PBEsol run on LaYCuZn (space group #216) finished: wavenumber of the lowest-lying optical phonon at the Brillouin zone centre (negative if imaginary) = 75.63 1/cm
PBEsol run on CdAg₂SnTe₄ (space group #121) finished: wavenumber of the lowest-lying optical phonon at the Brillouin zone centre (negative if imaginary) = 28.15 1/cm
r²SCAN+D3(BJ)-ATM run on cesium hexachloroantimonate(V) (space group #148), (0001) biaxial strain, ε = -2.4% finished: wavenumber of the lowest-lying optical phonon at the Brillouin zone centre (negative if imaginary) = 56.57 1/cm, average electronic part of the relative permittivity = 3.098, direction-averaged n(0) = 1.760, signed birefringence (n_ε − n_ω) = 0.010
r²SCAN run on Au₉CdIn₂ (space group #164) finished: wavenumber of the lowest-lying optical phonon at the Brillouin zone centre (negative if imaginary) = 23.08 1/cm
PET-OMAD-S (machine-learned potential) run on KSnH (space group Ama2), -3% biaxial strain in the (001) plane finished: wavenumber of the lowest-lying optical phonon at the Brillouin zone centre (negative if imaginary) = 45.81 1/cm
rVV10 run on TaWSe₃Te (space group #156), +3% [0001]/[11̄00] shear strain finished: wavenumber of the lowest-lying optical phonon at the Brillouin zone centre (negative if imaginary) = 16.48 1/cm
AM05 run on Ca₃MgO (space group #221) finished: wavenumber of the lowest-lying optical phonon at the Brillouin zone centre (negative if imaginary) = 154.6 1/cm
r²SCAN run on γ-germanium(IV) nitride (space group #227), under uniaxial strain of -1% in the [001] direction finished: wavenumber of the lowest-lying optical phonon at the Brillouin zone centre (negative if imaginary) = 151.0 1/cm
rev-vdW-DF2 run on ordered Sn₀.₅Ge₀.₅S (space group #6) finished: wavenumber of the lowest-lying optical phonon at the Brillouin zone centre (negative if imaginary) = 75.59 1/cm
PBEsol run on ZrMn₂O₆ (space group #162), at a pressure of 10 GPa (remark: not the ground state) finished: wavenumber of the lowest-lying optical phonon at the Brillouin zone centre (negative if imaginary) = 199.0 1/cm
HSE06 run on V₂Mn (space group #139), (110) biaxial strain, ε = -0.5% finished: wavenumber of the lowest-lying optical phonon at the Brillouin zone centre (negative if imaginary) = 249.4 1/cm
r²SCAN run on Mg2Si (space group Fm-3m), +2% biaxial strain in the (001) plane finished: wavenumber of the lowest-lying optical phonon at the Brillouin zone centre (negative if imaginary) = 245.2 1/cm